Calculated properties

PBEsol (partly with r2SCAN force constants) + T-matrix and Boltzmann transport predicts that substitutional Na on the C site in 3C-CSi (q = +3, Na relaxed off-site, no electron–phonon scattering, defect density 1e20 cm⁻³) (remark: the same calculation in r2SCAN missed its lab check on dopants that give free carriers; the defect's scattering is probably a little low; from a small supercell, whose images affect the defect strongly; rough, as a distortion around the defect is nearly unstable) has a κL at 200 K of 175 W/m-K, a κL at 400 K of 126 W/m-K and a κL at 600 K of 97.5 W/m-K.